the reaction CH3CCCCH3* → CH3CCCCH2* + H* on Co/Si-terminated CoSi2(110) / r2SCAN+rVV10//rev-vdW-DF2 (remark: the same calculation in rev-vdW-DF2 missed its lab check) / forward barrier E<sub>a</sub>,fwd, referenced to the adsorbed reactant 0.38 eV
hydrolytic scission of the Si–N linkage of Si(OSiH<sub>3</sub>)<sub>3</sub>-NHSiH<sub>3</sub>, a molecular model of silicon oxynitride, facilitated by H<sub>3</sub>PO<sub>4</sub> in aqueous medium, extra explicit waters: 3, etchant: 1 M, mechanism: associative / ωB97M-V/SMD//B3LYP-D4 (remark: this method missed its lab check) / Gibbs energy change ΔG for forming the prereaction complex from the separated reactants at 25 °C 28.2 kJ mol⁻¹ / relative Gibbs energy of TS1 (Si-O formation, 25 °C, separated reactants taken as zero) 61.8 kJ mol⁻¹ / free-energy difference at 25 °C (first intermediate, an adduct, minus separated reactants) 47.0 kJ mol⁻¹ / relative free energy of the second transition structure (H transfer) at 25 °C, with the sum of the isolated reactants set to zero 51.5 kJ mol⁻¹ / Gibbs energy ΔG of the 2nd intermediate (addition complex) relative to the infinitely separated reactants at 25 °C 23.1 kJ mol⁻¹ / ΔG(TS3, Si–N cleavage) vs. separated reactants at 25 °C 31.1 kJ mol⁻¹
TiN(111) with a full monolayer of O at the next-layer N lattice sites and 1/3 ML H bonded to O, tetrakis(dimethylamido)hafnium adsorbed on a full inhibitor layer of trimethoxy(propyl)silane (bound by Si(nPr)(OMe)3 + H* → SiC5H13O2* + CH4O; 1.8 per nm²), surface cell area 1.62 nm² / r2SCAN+rVV10 (remark: not checked against measurements) / adsorption energy for molecular (undissociated) adsorption, negative if favourable -0.99 eV
gas-phase dissociative ionization e⁻ + GeH(OMe) → GeH⁺ + OCH3 + 2 e⁻ / B2GP-PLYP-D3(BJ)//ωB97X-D3(BJ) (remark: not checked against measurements) / thermochemical onset at 0 K 11.56 eV
isolated Mo atom on Ru(0001) precovered with 1/4 monolayer of S / transition-state theory on PBEsol (remark: not checked against measurements; the added element's arrangement is assumed; the prefactor is assumed, and may be tenfold off) / per-path rate constant for hopping in the lowest-barrier direction at 25 °C 0.0077 s⁻¹ / per-path rate constant for hopping in the lowest-barrier direction at 100 °C 9.5 s⁻¹ / per-path rate constant for hopping in the lowest-barrier direction at 250 °C 35000 s⁻¹ / per-path rate constant for hopping in the lowest-barrier direction at 400 °C 3.5e+06 s⁻¹
amorphous indium gallium zinc oxide with an atomic ratio of In:Ga:Zn = 1:3:2, O atom (bonded to 1 In, 2 Ga and 1 Zn at 1.85 to 2.43 Å), defect-free, melt-quenched sample 2 / HSE06 on r2SCAN geometries (remark: such values missed their lab check; a learned potential made the glass) / nuclear quadrupole coupling constant C_Q of ¹⁷O 3.23 MHz
ZrCl<sub>4</sub> on non-crystalline SiO<sub>2</sub> with 4.1 F per nm², adsorbed as the whole molecule, 0.69 per square nanometre / r2SCAN+rVV10 (remark: one small patch, and a learned potential made the glass; the surface is metastable, as it has a lower form) / net QTAIM charge of the adsorbate 0.04 e / ΔE<sub>vac</sub> on adsorption 0.08 eV
Ir (space group Fm-3m), N atoms dispersed at random in the lattice interstices, concentration of 12.0 per 100 host sites, no thermal vibrations, isotropic average / r2SCAN + Kubo-Greenwood on PBEsol geometries (remark: not checked against measurements) / ρ<sub>res</sub> 47.7 micro-ohm cm / residual electrical resistivity normalized by defect concentration 4.0 μΩ cm per % of sites